[PBE] trigonal TaSiC2 (space group P3m1, trigonal), neutral Si vacancy defect (site 4 of 4), 48-atom supercell, elemental reference states (remark: doubtful: it includes the strain energy of another functional's geometry): defect formation energy = 6.96 eV
[PBEsol] tetragonal ordered W0.5Mo0.5O3 (space group P4mm, tetragonal), neutral O vacancy defect (next to 1 W), 32-atom supercell, elemental reference states: defect formation energy = 3.28 eV
[PBEsol] monoclinic Hf2ZrMoPb2 (space group C2/m, monoclinic), neutral Zr vacancy defect, 36-atom supercell, elemental reference states: defect formation energy = 2.54 eV
[BLYP] LiAg (space group P3m1), neutral Li vacancy (site 1 of 2), 36-atom cell, Ag-rich (remark: doubtful: it includes the strain energy of another functional's geometry): defect formation energy = 0.39 eV
[PET-OMat-S (machine-learned potential)] cubic Mo6AlPt (space group Pm-3, cubic), neutral Mo-on-Pt antisite defect, 32-atom supercell, elemental reference states: defect formation energy = 0.66 eV
[PBEsol] ordered GeS0.5Se1.5, neutral Se vacancy defect (site 3 of 3) in a sheet, 36-atom supercell, elemental reference states: defect formation energy = 0.05 eV
[LAK] rhombohedral ordered Ga0.5Al0.5As0.5Sb0.5 (space group R3m, rhombohedral), neutral Ga-on-As antisite defect, 28-atom supercell, elemental reference states (remark: doubtful: it includes the strain energy of another functional's geometry): defect formation energy = 2.21 eV
[PBEsol] Ga3AlN4 (space group Cm), neutral H interstitial, 32-atom cell, from the pure elements: defect formation energy = 2.93 eV
[r2SCAN] rhombohedral gallium phosphide (space group R-3m, rhombohedral), neutral Ga-on-P antisite defect, (0001) biaxial strain ε = +0.75%, 28-atom cell, P-rich limit (remark: doubtful: it includes the strain energy of another functional's geometry): defect formation energy = 2.80 eV
[TPSS] monoclinic YSc2In2N5 (space group Cm, monoclinic), neutral Sc vacancy defect (site 2 of 2), 30-atom supercell, elemental reference states (remark: doubtful: it includes the strain energy of another functional's geometry): defect formation energy = 9.35 eV
[r²SCAN+D3(BJ)] cubic ordered Na0.25Li0.75H (space group Pm-3m, cubic), neutral Na vacancy defect, 32-atom supercell, elemental reference states: defect formation energy = 3.44 eV
[PBE] tetragonal ordered W0.75Mo0.25O3 (space group P4, tetragonal), neutral O vacancy defect (site 5 of 6), 32-atom supercell, elemental reference states (remark: doubtful: it includes the strain energy of another functional's geometry): defect formation energy = 2.79 eV
[MACE-MPA-0 (machine-learned potential)] Ti3HfCN3 (space group P4/mmm), neutral Ti vacancy (next to 6 N), 32-atom cell, from the pure elements: defect formation energy = 3.35 eV
[PET-OMat-S (machine-learned potential)] orthorhombic ordered Ga0.75Al0.25As (space group Amm2, orthorhombic), neutral As-on-Al antisite defect, 32-atom supercell, elemental reference states: defect formation energy = 2.17 eV
[rev-vdW-DF2] monoclinic PdNi3Ge2Si2 (space group Pm, monoclinic), neutral Si vacancy defect (6-fold site), 32-atom supercell, elemental reference states (remark: doubtful: it includes the strain energy of another functional's geometry): defect formation energy = 1.54 eV
[MACE-MPA-0 (machine-learned potential)] hexagonal WVS4 (space group P-6m2, hexagonal), neutral S vacancy defect (next to 3 V), 24-atom supercell, elemental reference states (remark: doubtful: it includes the strain energy of another functional's geometry): defect formation energy = 1.25 eV